Calculated properties

PBE+U predicts that Li2NaO4V [Pmn21] has a largest spin moment on one atom of 0.000 μB.